Task: estimate the r²SCAN result for MgS (No. 136) (under biaxial strain of -2% in the (110) plane).
Answer: calculated band gap 4.17 eV